## Ni_W with an adjacent S vacancy in freestanding single-layer 2H-WS$_2$
rev-vdW-DF2 results
remark: a lower bound, as the guest's own compounds aren't counted; not checked against measurements
formation energy when neutral (W-rich, with Ni from fcc Ni): 4.40 eV
formation energy when neutral (S-rich, with Ni from fcc Ni): 3.15 eV

## Nb interstitial impurity inside a free-standing trigonal-prismatic (2H) WSe$_2$ monolayer
r²SCAN+rVV10 results
remark: the same atoms are lower as another defect; not checked against measurements
formation energy when neutral (from bcc Nb): 4.58 eV